Calculated properties

Crystal & Symmetry & Functional & Remark & Magnetic moment [μB per atom] \\
\hline
Zr2La3N6 & I4/mmm, No. 139 & r2SCAN meta-GGA & the magnetic order is undecided & 0.09 \\
Pd2YCa & R3, No. 146 & r2SCAN meta-GGA & - & 0.00 \\
ZnBaBr4 & Pbcn, No. 60 & r2SCAN+rVV10 & - & 0.00 \\
TaSBr & Imm2 & GGA-PBEsol & - & 0.00 \\
TaO5P & Cmcm, No. 63 & r2SCAN meta-GGA & - & 0.00 \\
sulvanite-type TaCu3Se4 & P-43m, No. 215 & r2SCAN+rVV10 & - & 0.00 \\
Ba2CrO4 & Pnma & r2SCAN+U & - & 0.00 \\
MgGaAlO4 & P4122 & r2SCAN meta-GGA & - & 0.00 \\
ordered Hg0.5Cd0.25Zn0.25S & R3m, No. 160 & r2SCAN+rVV10 & - & 0.00 \\
Cu3Mn & Pm-3m, No. 221 & r2SCAN meta-GGA & - & 0.00 \\
TbBS3 & Pna21 & r2SCAN meta-GGA & 4f moments left out & 0.00 \\
AlRe2Si3 & Amm2, No. 38 & r2SCAN meta-GGA & - & 0.00 \\
HfNiF8 & C2/m, No. 12 & r2SCAN+rVV10 & - & 0.00 \\
Ir3Ru5B4 & P-6m2, No. 187 & r2SCAN meta-GGA & - & 0.00 \\
Bi3Ni11As10 & P2_1/m, No. 11 & r2SCAN meta-GGA & - & 0.00 \\
InOI & Pmmn, No. 59 & r2SCAN+rVV10 & - & 0.00 \\
ε-HfH2 & - & r2SCAN meta-GGA & - & 0.00 \\
YAuTe2 & P3m1 & r2SCAN meta-GGA & - & 0.00 \\
Co3Ca & R-3m, No. 166 & r2SCAN meta-GGA & - & 1.17 \\
fluorite-type Al2Cu & - & r2SCAN meta-GGA & - & 0.00 \\
Cu3CsO2 & P2_1/m, No. 11 & r2SCAN+rVV10 & - & 0.00 \\
elpasolite YNaCs2Cl6 & - & r2SCAN meta-GGA & - & 0.00 \\
IrCa2B & P-3m1, No. 164 & r2SCAN meta-GGA & - & 0.00 \\
MgPbI4 & P2/m, No. 10 & r2SCAN+rVV10 & - & 0.00 \\